Simulation summary

[PBEsol] rutile cell of 8 TiO2 formula units in which 4 Al and 4 Ta occupy Ti sites, energetically most favorable arrangement found, stress-free cell (P-421m) (remark: not checked against measurements): lowest zone-center optical phonon (24-atom cell, no LO-TO splitting) = 57 cm-1, highest zone-center optical phonon (24-atom cell, no LO-TO splitting) = 872 cm-1
[PBEsol] TiO2 (anatase, 8 f.u.) with Ti partially replaced by 2 In and 2 Sb, lowest-energy configuration found, zero stress, space group P2221 (remark: not checked against measurements): lowest zone-center optical phonon (24-atom cell, no LO-TO splitting) = 52 cm-1, highest zone-center optical phonon (24-atom cell, no LO-TO splitting) = 784 cm-1
[PBEsol] perovskite BaTiO3 with 3 Ca for Ba in 8 formula units, one quasi-random cell, stress-free, space group Pmm2 (remark: not checked against measurements): lowest zone-center optical phonon (40-atom cell, no LO-TO splitting) = 72 cm-1, highest zone-center optical phonon (40-atom cell, no LO-TO splitting) = 808 cm-1
[PBEsol] anatase TiO2 with 4 Ta for Ti and 1 Ti vacancy in 12 formula units, lowest arrangement found, stress-free, space group P1 (remark: not checked against measurements): lowest zone-center optical phonon (35-atom cell, no LO-TO splitting) = 64 cm-1, highest zone-center optical phonon (35-atom cell, no LO-TO splitting) = 990 cm-1
[PBEsol] SrHfO3 in the perovskite structure with 1 H_i and 1 Hf-site Ga per 8 f.u., lowest-energy configuration found, zero stress, space group P1 (remark: not checked against measurements): lowest zone-center optical phonon (41-atom cell, no LO-TO splitting) = 69 cm-1, highest zone-center optical phonon (41-atom cell, no LO-TO splitting) = 2948 cm-1
[PBEsol] rutile cell of 8 TiO2 formula units in which 2 Sc and 1 Mo occupy Ti sites, zero-stress geometry, most favorable configuration found, SG Imm2 (remark: not checked against measurements): lowest zone-center optical phonon (24-atom cell, no LO-TO splitting) = 91 cm-1, highest zone-center optical phonon (24-atom cell, no LO-TO splitting) = 863 cm-1
[PBEsol] MgO in the rock-salt structure with Be occupying 4 of the 16 Mg sites in the cell, one special quasirandom structure, (111) epitaxial film, biaxial misfit strain -2%, P1 (remark: not checked against measurements; for one orientation of the dopants): lowest zone-center optical phonon (32-atom cell, no LO-TO splitting) = 142 cm-1, highest zone-center optical phonon (32-atom cell, no LO-TO splitting) = 996 cm-1
[PBEsol] Hf-doped rutile TiO2 (1 Hf replacing Ti in 8 formula units), (101) epitaxy on SnO2, misfit fully accommodated elastically, film symmetry P1 (remark: not checked against measurements; for one orientation of the dopants): lowest zone-center optical phonon (24-atom cell, no LO-TO splitting) = 67 cm-1, highest zone-center optical phonon (24-atom cell, no LO-TO splitting) = 769 cm-1